Compound	Symmetry	System	Method	Theoretical band gap [eV]
CaBiO<sub>3</sub>	P2<sub>1</sub>/c	-	r²SCAN	1.0
(001) MgNiO<sub>3</sub> surface	Pnma	9.7 Å thick film	r²SCAN	0.2
SrSbO<sub>3</sub>	R3	-	PBEsol+D3(BJ)	2.3
(010) TlHfS<sub>2</sub>F surface	P2<sub>1</sub>/m	5.5 Å thick film	HSE12	2.3